HgGa4P4Se [R3m, No. 160] | r2SCAN meta-GGA | isochoric specific heat at 298 K 0.327 J/(g K)
monoclinic germanium phosphide [C2/m, No. 12] | r2SCAN+rVV10 | isochoric specific heat at 298 K 0.423 J/(g K)
Na3Mn(CO3)(PO4) [P21/m] | r2SCAN+U | isochoric specific heat at 298 K 0.817 J/(g K)
vacancy-ordered double perovskite rubidium hexachloropalladate | r2SCAN+rVV10 | isochoric specific heat at 298 K 0.430 J/(g K)
gadolinium copper tin sulfide Gd3CuSnS7 [P6_3, No. 173] | r2SCAN meta-GGA | isochoric specific heat at 298 K 0.313 J/(g K)
rubidium sodium manganese fluoride Rb2NaMnF6 [I4/mmm, No. 139] | r2SCAN+U | isochoric specific heat at 298 K 0.611 J/(g K)
kesterite Cu2BeSnSe4 | r2SCAN meta-GGA | isochoric specific heat at 298 K 0.322 J/(g K)
RhSbSe [P2_13, No. 198] | r2SCAN meta-GGA | isochoric specific heat at 298 K 0.231 J/(g K)
barium manganese oxide Ba2MnO4 [I4/mmm, No. 139] | r2SCAN+U | isochoric specific heat at 298 K 0.374 J/(g K)
Na2Mg2P3O9N [P2_13, No. 198] | r2SCAN meta-GGA | isochoric specific heat at 298 K 0.808 J/(g K)
potassium beryllium oxide K4Be3O5 [C2/c, No. 15] | r2SCAN meta-GGA | isochoric specific heat at 298 K 0.831 J/(g K)
magnesium ruthenium hydride Mg2RuH4 [Cmcm, No. 63] | r2SCAN meta-GGA | isochoric specific heat at 298 K 0.631 J/(g K)
SbF3 [Pnma] | r2SCAN+rVV10 | isochoric specific heat at 298 K 0.484 J/(g K)
copper molybdenum oxide Cu3Mo2O9 [Pnma, No. 62] | r2SCAN meta-GGA | isochoric specific heat at 298 K 0.504 J/(g K)
Na2Ta4O11 [R-3c] | r2SCAN meta-GGA | isochoric specific heat at 298 K 0.343 J/(g K)
AlNbO4 (aluminum niobate) [P2/c, No. 13] | r2SCAN meta-GGA | isochoric specific heat at 298 K 0.568 J/(g K)